Computed values

gallium nitride (P6₃mc, hexagonal), selenium on a nitrogen site at an I2-type (0001) stacking fault, charge state +1 / PBEsol on r2SCAN geometries (remark: not checked against measurements) / dopant segregation energy at the site closest to the fault plane, taken from the side of the polar fault with the lower dopant energy, negative values meaning segregation is favored 0.016 eV / minimum segregation energy over sites near the planar fault, for the side of the polar fault on which the defect has the lower energy, negative if bound to the fault -0.014 eV
Ti at the Cu(111)/β-Si₃N₄(0001) coincidence interface, substituting for Cu on the interface plane, one solute atom per 0.50 nm², matched at 9:1 surface cells, rotated by 0°, Si3N4 strained by -0.3% and -0.3% / r2SCAN (remark: not checked against measurements; an idealized interface, with no sites tried inside the Si3N4) / ΔE_seg (bulk Cu substitutional reference, negative = exothermic segregation) -0.80 eV
P42/nmc-phase Hf₀.₅Zr₀.₅O₂ whose cation sites are 12.5% Nd and whose O sites are 3.12% vacant, the vacancies compensating the dopant, unstressed, disorder represented by a single Hf₁₄Zr₁₄Nd₄O₆₂ quasirandom cell / LDA (remark: the same calculation in r2SCAN+rVV10 missed its lab check) / energy above the polar orthorhombic phase (Pca2_1) -35.9 meV per formula unit
Mo(110) surface covered by half a monolayer of oxygen on triply coordinated sites in a (2×1) pattern, reaction aniline → NHPh* + H* (by N-H scission, on the surface's metal atoms), supercell area of 1.12 nm² / optB88-vdW//r2SCAN+rVV10 (remark: not checked against measurements) / ΔEr for forming the adsorbed products from the non-interacting reactants -1.54 eV
Al3Sc (Pm-3m), Mo on Al's site, rich limits set by the pure elements or spontaneous vacancies, ignoring other compounds / r2SCAN (remark: not checked against measurements) / solution energy of Mo under Al-rich conditions, relative to bulk Mo 0.84 eV / solution energy of Mo under Sc-rich conditions, relative to bulk Mo 0.18 eV
low quartz (silica), defect pair of a fluorine interstitial defect and a magnesium-for-silicon substitution, charge -2, spin 1/2, about C1 symmetry, nucleus: O with 2 Si at 1.59 to 1.69 Å, 2.34 Å from the atom with the most spin / DD-PBE0 on HSE06 geometries / ¹⁷O isotropic hyperfine coupling constant -13.3 MHz / ¹⁷O dipolar hyperfine coupling T (A∥ = a_iso + 2T) -7.92 MHz / ¹⁷O quadrupole coupling constant -4.88 MHz / spin-up minus spin-down electron count in the atom's Voronoi cell 0.038 electrons
a-In–Ga–Zn–O with cation ratio In:Ga:Zn = 2:1:3, In atom (bonded to 6 O; 3.96 Å from the defect) at interstitial H (charge -1; as H on metal; nearest metals Zn at 1.6 Å, Zn at 1.7 Å, In at 2.9 Å, In at 3.1 Å and Zn at 3.3 Å) / r2SCAN (remark: such values missed their lab check, which had only other elements; a learned potential made the glass; usually not the lowest form at this charge) / ¹¹⁵In NMR quadrupolar coupling parameter C_Q 284 MHz / ηQ 0.38
H/Si(111) (1 ML, one H on each top Si), O atom (in C5H3F6O2; bonded to C, and to Si of the surface; accepting an H bond from O) of reacted hexafluoroacetylacetone (enol) (turned into C5H3F6O2 (with H from the slab, on Si)), surface coverage 0.87 nm⁻² / r2SCAN ΔSCF on r2SCAN+rVV10 geometries (remark: its lab check passed, but had no case like this; other products may be lower) / binding energy Eb of the oxygen 1s level with respect to the vacuum level of the surface without adsorbates (calibrated to one measured line) 536.98 eV
clean Ir(111), C atom (in CH3Al; bonded to 3 H and Al) of reacted AlHMe2 (split into CH3Al (on Ir), H (on Ir) and CH3 (on Ir)), surface coverage 0.98 nm⁻² / RPBE ΔSCF on r2SCAN+rVV10 geometries (remark: not checked against measurements; other products may be lower) / core-level C 1s binding-energy shift (relative to C bonded to 3 H and Al in gaseous AlHMe2, after adding the adsorbate-free surface's work function) -0.95 eV
reaction of SiHF(SiH₃)₂ with H₂O₂ in water to give H₂O and SiF(OH)(SiH₃)₂, solutes in molecular (undissociated) form, 1 M in pure water, implicit solvation only / r2SCAN-D4/SMD//B3LYP-D4 (remark: checked against only a few measurements) / ΔrG(25 °C) -428.9 kJ/mol
clean, flat (001) facet of MnP-structured PtSi with Si termination, terminated with the top layer 0.66 Å above the next ((Pt)) layer, (1×1) surface cell / PBEsol + Boltzmann transport (remark: the same calculation in r2SCAN missed its lab check on pure metals) / complement of the specularity parameter, 1 - p (0 for specular scattering) 0.086 / current-direction-averaged slope of film resistivity versus inverse thickness per surface, thick-film limit 2.18 μΩ cm nm / excess resistivity × film thickness per surface, thick-film limit, for current flow along [010] 4.01 μΩ cm nm / excess resistivity × film thickness per surface, thick-film limit, for current flow along [100] 0.37 μΩ cm nm / 1 - p, unrelaxed (0 for a specular surface) 0.095 / thickness-normalized surface resistivity contribution, Δρ·t per surface, thick film, hypothetical perfectly diffuse surface 25.35 μΩ cm nm
free-standing (011) slab of nonpolar orthorhombic (Pbcn) Hf₀.₅Zr₀.₅O₂ with 3 cation layers, Miller indices referred to a 4.9 × 5.7 × 5.2 Å cell, alternating Hf and Zr planes, clean surface / r2SCAN+rVV10 (remark: not checked against measurements; it may have no barrier to the lower form; only metastable) / magnitude of the in-plane cation off-centering relative to the anions at the slab center 0.101 Å / magnitude of the relative cation–anion displacement along the surface normal in the middle of the slab 0.009 Å
isolated neutral Lu–Pt diatomic system, lowest state found, E(AB) − E(A) − E(B) / scalar-relativistic Hartree-Fock (remark: not checked against measurements; lacks spin-orbit coupling, which matters here) / E_int at R = 1.8 Å 3.924 eV / E_int at R = 2 Å -0.261 eV
GaN (P63mc) with Be on 2.08% of the Ga sites (9.2×10²⁰ cm⁻³), periodic array of neutral dopants, at the undoped r2SCAN lattice, no spin-orbit coupling / HSE06 on r2SCAN geometries (remark: not checked against measurements) / Fermi-surface band velocity as a fraction of the undoped band's, corrected for folding by the dopant superlattice 1.05 / unfolded spectral weight at the Fermi level 94 % / Be character of the band at the Fermi surface 0.5 % / contribution of the replaced host atom to the band at the Fermi surface before doping 0.5 %
conversion of adsorbed Al(CH₃)₂Cl₂ and adsorbed RuCl₃ into adsorbed Ru(CH₃)Cl₃ and adsorbed Al(CH₃)Cl₂ on Al-terminated RuAl(100) / r2SCAN+rVV10//rev-vdW-DF2 (remark: the same calculation in rev-vdW-DF2 missed its lab check; a bond is so stretched that an adsorbate may be little more than its pieces; the barrier may be far too high, as the path may not begin at the reactant's lowest pose; only an estimate, as no saddle converged) / Ea relative to separately adsorbed reactants 0.96 eV
molecule of N₂ occupying an interstice in an amorphous oxide of In and Zn in the atomic ratio 1:1, relative to N₂ gas with EF at the conduction band minimum, for a void-adjacent site whose q = 0 configuration is molecular N₂ with neither N metal-bound / DD-PBE0 (remark: a learned potential made the glass; not checked against measurements; without dispersion; one site in one model) / E^f (q = 0) 1.14 eV
LaPtIn (P6̄2m, hexagonal), cell and coordinates from the r²SCAN meta-GGA / HSE06 + Boltzmann transport with a constant mean free path (remark: not checked against measurements) / transverse ordinary magnetoresistance Δρ/ρ0 (three-axis mean, B × mean free path = 100 T·nm) 2.5 % / transverse ordinary magnetoresistance Δρ/ρ0 (three-axis mean, B × mean free path = 1000 T·nm) 66 % / three-axis-averaged longitudinal orbital magnetoresistance at Bλ = 100 T·nm 1.3 % / three-axis-averaged longitudinal orbital magnetoresistance at Bλ = 1000 T·nm 24 %
bare C54-TiSi2(001), reaction Ru(tmm)(CO)3 → Ru(tmm)(CO)2* + CO* (Ru(tmm)(CO)3 = tricarbonyl(trimethylenemethane)ruthenium) at a full inhibitor layer of aniline (bound by aniline → C6H6N* + H*; 4.5 per nm²), 1.57 nm² cell, gas at 10 Pa / transition-state theory on r2SCAN+rVV10 (remark: not checked against measurements; from a constrained structure, not a true saddle; the final products' energy is unknown; the inhibitors move aside, over an unknown barrier; the slab has a lower form; with estimated vibrations) / base-10 logarithm of the per-site net rate in s⁻¹ at 150 °C, assuming no competing reactions -51.2 / base-10 logarithm of the per-site net rate in s⁻¹ at 250 °C, assuming no competing reactions -41.8 / base-10 logarithm of the per-site net rate in s⁻¹ at 350 °C, assuming no competing reactions -35.5
H⁺ release from aqueous [Y(HO₂)₂(H₂O)₅]⁺ with elimination of H₂O to form dissolved [Y(HO₂)₂(OH)(H₂O)₃], ligand, in any protonation state: peroxide / ωB97M-V/SMD//B3LYP-D4 with 12 explicit outer waters (remark: this method missed its lab check; the method's mean absolute error on like measurements is 1.6 log units) / pKa value at 25 °C 8.5 / ΔG° of reaction at 25 °C 48.3 kJ/mol
aqueous conversion of [Al(H2P2O7)(H2O)5]⁺ (octahedral, singlet, ligand bound by 1 phosphoryl O, protonated at phosphoryl O ×2) to [Al(H2P2O7)(H2O)4]⁺ (octahedral, singlet, ligand bound by 2 phosphoryl O, protonated at phosphoryl O ×2), balanced by liquid water; ligand, in any protonation state: pyrophosphate / r2SCAN-D4/SMD//B3LYP-D4 with no outer waters (remark: not checked against measurements) / ΔG⦵ at 25 °C -14.3 kJ/mol
IGZO (P2/m, monoclinic), defect pair of a fluorine interstitial defect and a tin-for-gallium substitution, Ga and Zn ordered in rows, charge 0, atom: Sn with 5 O at 2.01 to 2.14 Å and 1 F at 2.03 Å, part of the defect / PBEsol ΔSCF on r2SCAN geometries (remark: such values missed their lab check, which had only other elements) / ΔEB(Sn 3d) relative to Sn_Ga (q = +1) -0.54 eV
zinc-blende indium phosphide, iridium-for-indium substitution, M_tot = 1 μ_B at q = +1, M_tot = 2 μ_B at q = 0 / HISS (remark: the spin is unsure) / total mass-weighted distortion ΔQ (+1/0) 2.60 amu^½ Å / maximum atomic displacement between charge states +1 and 0 0.12 Å
the aqueous cleavage of the Si-Sn bond of SiH2(OH)-SnH3 (a cluster model of SiGeSn) by OH⁻, 3 further explicit waters, etchant at 1 mol/L, associative path / ωB97M-V/C-PCM//B3LYP-D4 (remark: this method missed its lab check) / free energy of activation ΔG_act (25 °C, max. rise from reactants or any prior minimum) 49.1 kJ/mol / common logarithm of the transition-state theory (TST) rate per bond per second in 1 molar etchant at 25 °C 4.2
reaction Ru(Me-amd)2(CO)* → Ru(Me-amd)2* + CO* on Ru/Si-terminated CsCl-type RuSi(110), Me-amd: N,N'-dimethylacetamidinate / rev-vdW-DF2 (remark: this method puts whole depositions too far uphill) / energy change of the surface reaction, each species adsorbed on its own -0.24 eV
gas-phase ion-pair formation e⁻ + P(vinyl) → P⁻ + C2H3⁺ + e⁻ / ωB97M-V//ωB97X-D3(BJ) (remark: not checked against measurements) / thermochemical threshold Eth(0 K) 11.44 eV
La₃Pd₅Si (Imma, orthorhombic), DFT-r2SCAN optimised structure, a0 < c0 < b0 / PBEsol + Boltzmann transport with a constant relaxation time (remark: the same calculation in r2SCAN missed its lab check on Hall coefficients for a constant mean free path) / initial slope dρ_H/dB of the ordinary Hall resistivity for B ∥ a at 295 K (negative if electron-like) -7.86 ×10⁻¹⁰ m³/C / ordinary low-field Hall coefficient RH for B ∥ b at 295 K (negative for electrons) -6.47 ×10⁻¹⁰ m³/C / ordinary weak-field Hall coefficient at 295 K with the field along the c axis (negative for electron-like carriers) -10.0 ×10⁻¹⁰ m³/C / orientation-averaged normal Hall coefficient at 295 K (low field, negative for n-type conduction) -8.12 ×10⁻¹⁰ m³/C
(0001) surface of fluorinated α-Al₂O₃, 15.3 F atoms/nm², ligand transfer F* + AlCl(CH3)2 → Cl* + AlF(CH3)2, which hands Cl to a top Al atom (originally bonded to 3 O and 3 F), cell area 1.37 nm² / r2SCAN+rVV10 (remark: this method missed its lab check on barriers; a surface atom is also pulled from its site) / Ea from the adsorbed state 1.43 eV / energy of the TS referenced to the separated reactants 1.03 eV / reverse barrier from the adsorbed products 0.32 eV
isolated neutral Br–W diatomic system, most stable electronic state found / scalar-relativistic r2SCAN / splitting between the two lowest-energy electron configurations found (R = 1 Å) 0.44 eV / splitting between the two lowest-energy electron configurations found (R = 1.2 Å) 0.40 eV / splitting between the two lowest-energy electron configurations found (R = 1.3 Å) 0.95 eV / splitting between the two lowest-energy electron configurations found (R = 1.4 Å) 0.45 eV / splitting between the two lowest-energy electron configurations found (R = 1.5 Å) 0.03 eV / splitting between the two lowest-energy electron configurations found (R = 1.6 Å) 0.31 eV
4H-silicon carbide (P6₃mc, hexagonal), defect pair of a fluorine interstitial defect and a missing silicon atom, 4H polytype, charge -1, spin 1, on the hexagonal site of Si, about Cs symmetry, nucleus: Si with 4 C at 1.81 to 1.90 Å, 1.81 Å from the atom with the most spin, mean of 2 alike / DD-PBE0 on HSE06 geometries (remark: the isotropic part lacks core polarization) / ²⁹Si a_iso 12.1 MHz / anisotropic ²⁹Si hyperfine constant b (A∥ = a + 2b) 0.19 MHz
H₃O⁺-mediated hydrolysis of the Si–O bond of the SiO_xN_y model cluster SiF₃-OSi(NH₂)₃ in water, associative attack at 1 molar etchant, with 3 more water molecules included explicitly / r2SCAN-D4/SMD//B3LYP-D4 (remark: this method missed its lab check; in ωB97M-V/SMD it lies below a neighboring minimum, so is no barrier from that side) / G_rel of the 2nd TS (H transfer, 25 °C, reference: reactants at infinite separation) -23.7 kJ/mol
surface reaction CHNH₂_ads → NH₂_ads + CH_ads over Pt(111) / harmonic transition-state theory on r2SCAN+rVV10//rev-vdW-DF2 (remark: the same calculation in rev-vdW-DF2 missed its lab check on barriers) / log10 of the forward rate constant in s⁻¹ at 200 °C 0.3 / log10 of the forward rate constant in s⁻¹ at 300 °C 2.7 / log10 of the forward rate constant in s⁻¹ at 400 °C 4.4 / log10 kb (s⁻¹ per site, unit coverages) at 300 °C 0.5
H-covered AlN(000-1), reaction Mg(C5H5)2(g) + H* → MgC5H5* + C5H6(g) (exchange with a surface group; the molecule's C atom bonds to the surface group's H atom, and the rest of the molecule stays on the surface) at a surface N atom, H on three top atoms in four, 1.00 nm² cell / rev-vdW-DF2//r2SCAN+rVV10 (remark: not checked against measurements; includes a rearrangement after desorption) / energy cost of desorbing the gaseous product from the surface -0.44 eV